First-principles data

Within r2SCAN meta-GGA, an O atom (bonded to 3 In and 1 Ga; 2.76 Å from the defect) at an O vacancy holding two H (charge +2; as one H on metal and a hydroxyl; the missing O was bonded to 2 Ga and 1 Zn; nearest metals Ga at 1.9 Å, Ga at 1.9 Å, Zn at 2.6 Å, In at 3.6 Å and Ga at 3.8 Å) in low-density amorphous InGaZnO4 (5.24 g/cm³) (remark: not checked against measurements; a learned potential made the glass; without the cell's charged background, about 0.2 eV higher per unit of positive charge; with the core hole its sign may differ) is found to have an initial-state O 1s core-level shift (CLS) from the mean O binding energy in the defect-free film of 0.49 eV and an O 1s binding energy shift without final-state effects, relative to the same atom in the absence of the defect of 0.14 eV.